Calculated properties

## ZrRu3C [Pm-3m]
DFT-PBEsol results
resistivity of a square wire of width 8 nm at 300 K, including spin-orbit coupling: 34.5 μΩ-cm

## IrNb$_{5}$ [Cmmm]
DFT-PBEsol results
resistivity of a square wire of width 8 nm at 300 K, including spin-orbit coupling: 15.9 μΩ-cm